Simulation summary

crystal & space group & system & functional & remark & result \\
\hline
β-Ga2O3 (C2/m) with Hf on 8.33% of the Ga sites (3.2×10²¹ cm⁻³) & - & periodic array of neutral dopants, site beside 6 O, at the undoped r2SCAN lattice, no spin-orbit coupling & HSE06 on r²SCAN geometries & not checked against measurements & M_rms·V_cell for dopant scattering of electrons (q = 0.87 Å⁻¹, states 1.74 eV from Ec) 19 eV Å³ \\
isolated P⁰–Te⁰ atom pair & - & most stable electronic state found within the spin-unrestricted approach & scalar-relativistic r²SCAN & - & ⟨S²⟩ value at R = 0.6 Å 0.77; ⟨S²⟩ value at R = 0.7 Å 0.76; ⟨S²⟩ value at R = 0.8 Å 0.77; ⟨S²⟩ value at R = 0.9 Å 0.77; ⟨S²⟩ value at R = 1 Å 0.76; ⟨S²⟩ value at R = 1.1 Å 0.76 \\
the reaction CHNH2* → CNH2* + H* on Mo/N-terminated β-Mo2N(001) & - & - & harmonic transition-state theory on rev-vdW-DF2 & this method missed its lab check on barriers & log10 of the forward rate constant in s⁻¹ at 200 °C 11.9; log10 of the forward rate constant in s⁻¹ at 300 °C 12.1; log10 of the forward rate constant in s⁻¹ at 400 °C 12.3; log10 of the site-normalized backward rate constant in s⁻¹ at unit coverages, 300 °C 5.7 \\
the reaction dmap* + H2O* → Hdmap* + OH* on Ni(111) & - & Hdmap: 1-dimethylamino-2-propanol, dmap: 1-dimethylamino-2-propoxide & harmonic transition-state theory on rev-vdW-DF2 & this method missed its lab check on barriers & log10 of the forward rate constant in s⁻¹ at 200 °C, per site at unit coverages 7.0; log10 of the forward rate constant in s⁻¹ at 300 °C, per site at unit coverages 7.7; log10 of the forward rate constant in s⁻¹ at 400 °C, per site at unit coverages 8.2; log10 of the site-normalized backward rate constant in s⁻¹ at unit coverages, 300 °C 11.3 \\
Mo3Se4 & R-3 & - & DFT (r2SCAN) & - & a (hexagonal axes) 9.722 Å; cell dimension c referred to hexagonal axes 11.342 Å \\
In-Ga-Zn oxide (amorphous, 1:3:2 metal atomic ratio) & - & metal with a share of the trapped electrons at an O vacancy holding one H (charge -1; with two electrons trapped on metals) & r²SCAN ΔSCF & not checked against measurements; a learned potential made the glass; without the cell's charged background, about 0.2 eV higher per unit of positive charge; some sites may ionize in a larger cell; some sites aren't minima in HSE06; some sites include a lasting rearrangement of the glass; most sites are probably less stable than at charge +1 & Ga 2p ⟨ΔEb⟩ over 14 Ga sites (zero at the mean Ga binding energy of the film without defects) -0.57 eV; lowest Ga 2p binding energy shift among 14 Ga sites with respect to the Ga average in the defect-free film -1.29 eV; Ga 2p core-level binding energy shift relative to the Ga average in the defect-free film (maximum over 14 sites where the atom is Ga) 0.08 eV \\
a-SiO2 with 4.1 OH/nm² & - & reaction O-H* + O-Si(OEt)3* → (O)2Si(OEt)2* + EtOH (later ligand exchange; following O-H* + Si(OEt)4 → O-Si(OEt)3* + EtOH; the grafted Si is bonded to one O of the surface), 1.45 nm² surface cell & transition-state theory on RPBE//r²SCAN+rVV10 & r2SCAN+rVV10 missed its lab check on barriers; one patch of a glass that a learned potential made & common logarithm of the reaction rate constant over the barrier (s⁻¹) at T = 100 °C -7.5; common logarithm of the reaction rate constant over the barrier (s⁻¹) at T = 200 °C -3.4; common logarithm of the reaction rate constant over the barrier (s⁻¹) at T = 300 °C -0.8; common logarithm of the reaction rate constant over the barrier (s⁻¹) at T = 400 °C 1.0 \\
In-Ga-Zn oxide (amorphous, 1:2:1 metal atomic ratio) & - & O atom (bonded to 2 In and 2 Ga; 2.53 Å from the defect) at interstitial H (charge -1; as H on metal; nearest metals Zn at 1.6 Å, Ga at 1.8 Å, In at 3.1 Å, Ga at 3.2 Å and Ga at 3.2 Å) & DFT (r2SCAN) & such values missed their lab check; a learned potential made the glass; usually not the lowest form at this charge & ¹⁷O QCC (C_Q) 3.72 MHz; asymmetry ηQ of the quadrupole coupling tensor 0.78 \\